DFT results

Compound, Symmetry, System, Theory, Remark, Result
inward hopping of H atoms at the stepped (10-15) facet of Ru, -, "1.0 × 10¹⁴ H atoms/cm², from the preferred adsorption site to the preferred site up to 2.15 Å below the surface, tunneling not included", RPBE + harmonic transition-state theory on rescaled rev-vdW-DF2 geometries and vibrations, -, common logarithm of the first-order rate constant (s⁻¹) at 200 °C -0.7; common logarithm of the first-order rate constant (s⁻¹) at 300 °C 1.7; common logarithm of the first-order rate constant (s⁻¹) at 400 °C 3.4
the gas-phase reaction SiH3CH3 → CH4 + SiH2, -, -, optB88-vdW//PBE0-D3(BJ), not checked against measurements, enthalpy of reaction at 298 K 216.4 kJ/mol
adsorbate-free W(110), -, "surface W atom (bonded to H and 10 W, and to Si of the adsorbate; 0.1 Å above the adsorbate-free surface's top heavy atom; one of 4 alike) beside reacted Si2H6 (split into 2 × SiH3 (on W)), adsorbed at a surface density of 0.88 × 10¹⁴ per cm²", r²SCAN+rVV10, other products may be lower, W–H bond length 1.82 Å; lower end of the W–W bond-length range 2.72 Å; d_max(W–W) 3.21 Å; r(W_surf–Si_ads) 2.51 Å
"Si(OEt)4 adsorbed on fluorinated monoclinic ZrO2(-111), with 18.0 F per nm²", -, "adsorbed without dissociation, 0.75/nm²", r²SCAN+rVV10, "the surface is metastable, as it has a lower form; a bond of the surface opens", "total Bader charge summed over the adsorbate atoms, net of nuclear charge 0.21 e; shift in the local vacuum level above the surface upon adsorption -1.70 eV"
"surface reaction SiH3I_ads → SiH3_ads + I_ads on NiSi(111), Ni/Si termination", -, -, optB88-vdW//rev-vdW-DF2, not checked against measurements, ΔE_r (each adsorbed species calculated separately) -1.36 eV
hydrogen-passivated Si0.5Ge0.5(100)-2×1 surface (one H on each dimer atom), -, "C atom (in C5H9O2; bonded to H, O and 2 C) of reacted acetylacetone (enol) (turned into C5H9O2 (with H from the slab, on Si)), adsorbed at a surface density of 0.82 × 10¹⁴ per cm²", r²SCAN+rVV10, one random arrangement of the alloy; other products may be lower, C–H bond length 1.10 Å; C–O bond length 1.46 Å; lower end of the C–C bond-length range 1.50 Å; d_max(C–C) 1.52 Å; vertical offset Δz from the highest non-H atom of the pre-adsorption surface 1.8 Å
bixbyite In2O3, "Ia-3, no. 206", substitutional Se impurity at the O site (Se_O), DD-RSH-CAM, a further charge may be stable; the carriers may be the host's own; a charge may not be stable, q_max (stable charge states) 6 e
phosphosilicate glass (PSG) with P:Si = 1:8 (Si32P4O74 model), -, "one H2 molecule, most favorable site in one cell, center to nearest glass atom 3.02 Å before insertion, shortest contact after insertion 2.79 Å for H–O, no thermal motion", r²SCAN+rVV10, the glass is a bond-switching model, maximum guest harmonic frequency in the frozen-host approximation 4350 cm⁻¹; 2nd highest harmonic frequency of the guest (host atoms fixed) 250 cm⁻¹; 3rd highest harmonic eigenfrequency of the guest with the glass immobilised 210 cm⁻¹; 4th highest harmonic frequency of the guest (host atoms fixed) 180 cm⁻¹; 5th highest harmonic frequency of the guest (host atoms fixed) 130 cm⁻¹; 6th highest harmonic frequency of the guest (host atoms fixed) 120 cm⁻¹